With r²SCAN+D3(BJ), we obtain for Ag2ZrCl6 (#148) ((0001) plane strained biaxially by -2%) a wavenumber of the lowest-lying optical phonon at the Brillouin zone centre (negative if imaginary) of 36.49 cm⁻¹. With DFT-PBEsol, we obtain for ZnHgGe2O6 (R3) a wavenumber of the lowest-lying optical phonon at the Brillouin zone centre (negative if imaginary) of 96.15 cm⁻¹. Calculations on ordered ScSe0.5Te0.5 (#166) with PET-OMat-S (machine-learned potential) yield a wavenumber of the lowest-lying optical phonon at the Brillouin zone centre (negative if imaginary) of 113.3 cm⁻¹. With PET-OMAD-S (machine-learned potential), we obtain for L12 Pt3In (under biaxial strain of +1.6% in the (111) plane, other dimensions fixed) a wavenumber of the lowest-lying optical phonon at the Brillouin zone centre (negative if imaginary) of 97.05 cm⁻¹. Calculations on YScC (P2/m) with DFT-HSE06 yield a wavenumber of the lowest-lying optical phonon at the Brillouin zone centre (negative if imaginary) of 119.5 cm⁻¹. Calculations on half-Heusler VFeSb (under 2.5 GPa) with MACE-MPA-0 (machine-learned potential) yield a wavenumber of the lowest-lying optical phonon at the Brillouin zone centre (negative if imaginary) of 190.7 cm⁻¹. Calculations on Sr2TiAlO6 (Fm-3m) with DFT-HSE06 yield a wavenumber of the lowest-lying optical phonon at the Brillouin zone centre (negative if imaginary) of 150.7 cm⁻¹. With DFT-HSE06, we obtain for SrCaAg2 (Fm-3m) a wavenumber of the lowest-lying optical phonon at the Brillouin zone centre (negative if imaginary) of 49.94 cm⁻¹. With DFT-r2SCAN, we obtain for ScSnTe (#129) a wavenumber of the lowest-lying optical phonon at the Brillouin zone centre (negative if imaginary) of 38.07 cm⁻¹. Calculations on InAuSn (#139) with MACE-MPA-0 (machine-learned potential) yield a wavenumber of the lowest-lying optical phonon at the Brillouin zone centre (negative if imaginary) of 21.38 cm⁻¹. Calculations on full-Heusler MnCo2Sn ((001) plane strained biaxially by +1.5%) with DFT-PBEsol yield a wavenumber of the lowest-lying optical phonon at the Brillouin zone centre (negative if imaginary) of 197.7 cm⁻¹. With DFT-r2SCAN, we obtain for TiPdAu (I4mm) (-1.5% biaxial strain in the (110) plane, other dimensions held) a wavenumber of the lowest-lying optical phonon at the Brillouin zone centre (negative if imaginary) of 135.3 cm⁻¹.